Computed values

| formula | space group | case | theory | remark | net spin on the atom (in its Voronoi cell) [electrons] | net d spin on the atom (in its PAW sphere) [electrons] |
|---|---|---|---|---|---|---|
| hafnium(IV) oxide (HfO$_2$) | #29 | Ti–H defect pair ($\mathrm{Ti_{Hf}}$–$\mathrm{H_{i}}$), charge 0, spin 1/2, about C1 symmetry, nucleus: Hf with 7 O at 2.03 to 2.23 Å, 3.89 Å from the atom with the most spin | HSE06 | the electron may be partly the host's own | 0.002 | 0.002 |